MgGeAs2 (magnesium germanium diarsenide) [I-42d, no. 122], (110) surface plane | PET-MAD, on structures that it relaxed and DFT didn't (remark: on (110), with the saddle 0.79 eV below the gas) | energy barrier for dissociating gaseous H2S on the surface from a machine learning force field (MLFF), with structures optimised by the same model: 0.00 eV